Computed values

| formula | case | method | remark | electric quadrupole coupling constant C_Q of the O-17 nucleus [MHz] |
|---|---|---|---|---|
| amorphous-phase In2O3 | O atom (bonded to 3 In; 2.81 Å from the defect) at interstitial H (charge -1; as H on metal; nearest metals In at 1.8 Å, In at 1.9 Å, In at 3.2 Å, In at 3.3 Å and In at 3.4 Å) | LAK on r²SCAN geometries | such values missed their lab check; a learned potential made the glass; usually not the lowest form at this charge; includes a lasting rearrangement of the glass | 4.05 |